Simulation summary

Ca<sub>3</sub>AlN<sub>3</sub> in P2<sub>1</sub>/c, no. 14
functional: r2SCAN+U, at the ground state's structure
estimated 5d level depth (E<sub>C</sub> − E_5d) of divalent europium: 0.67 eV